First-principles data

| compound | symmetry | case | functional | remark | result |
|---|---|---|---|---|---|
| MoV2TiO6 | R3 | - | PET-OMat-S (machine-learned potential) | - | incompressibility 175 GPa |
| Mo3SSe4Te | Cm | -3.6% biaxial strain in the (100) plane | r2SCAN+D3(BJ) | - | distance from selenium to the furthest atom in its first coordination sphere 2.545 angstrom; strain component in the direction normal to (100) 3.356 % |
| ordered BiBr2I0.5Cl0.5 | Cm | - | r2SCAN+D3(BJ) | - | average volume per atom 37 A^3/atom |
| ordered Ba0.375Sr0.625Sn2 | Pm | - | r2SCAN meta-GGA | - | E_form -0.6 eV per atom |
| ordered Mg0.8Zn0.2S0.4Te0.2Se0.4 | Cm | - | HSE06 hybrid DFT | doubtful: it includes the strain energy of another functional's geometry | mixing enthalpy with respect to Imm2 Mg4ZnS2Se3 and Imm2 Mg4ZnS2Te3 13.32 meV/atom |
| CaFeS2O8 | C2/m | - | DFT (PBEsol) | - | Voigt–Reuss–Hill shear modulus 32.53 GPa; aggregate Young's modulus Y (VRH) 82.77 GPa; largest single-site spin moment (m_max) 3.442 Bohr magnetons; Poisson's ratio from the Hill-averaged bulk and shear moduli 0.272; longitudinal sound speed in the polycrystalline material 5.707 km s⁻¹; aggregate shear-wave velocity VS 3.193 km s⁻¹ |
| Zn3Cd3SeTe5 | P3m1 | at 1.5 gigapascals | r2SCAN0 | - | average volume per atom 30 A^3/atom |
| MgSnP2O8 | C2/m | - | HSE06+BSE | - | binding energy of the first direct exciton 0.683 eV; refractive index at 589 nm including excitonic effects 1.770 |